Within BLYP, monoclinic NiCo4Ru3Fe2 in Pm (remark: doubtful: it includes the strain energy of another functional's geometry) is found to have an energy of mixing from Fe5Co4Ni and Ru5Co4Ni in the P4/m structure of 69.73 meV/atom.